Crystal  Method  Remark  Result
non-crystalline Si₄₇N₄₃O₁₀ (mass density 2.877 g cm⁻³)  r²SCAN+rVV10  a learned potential made the glass; this method failed its lab check; its conductivities tend to be low  diffuson thermal conductivity (Allen-Feldman) at 300 K 1.20 W m⁻¹ K⁻¹; thermal diffusivity coefficient at 300 K 0.592 mm²/s
non-crystalline Ge₂₈As₂₂Te₁₄Se₃₆  r²SCAN with HSE06's shift  a learned potential made the glass; this method failed a lab check: Tauc gap, between like materials  calculated Tauc-plot optical bandgap 1.026 eV
amorphous Co53Hf18Ni17Fe12  r2SCAN  a learned potential made the glass  harmonic phonon specific heat at 500 K 0.303 J/(g K); harmonic phonon specific heat at 600 K 0.305 J/(g K)
amorphous Ge38In10Se52  r²SCAN with HSE06's shift  a learned potential made the glass  index of refraction (n) for 1550 nm light 3.486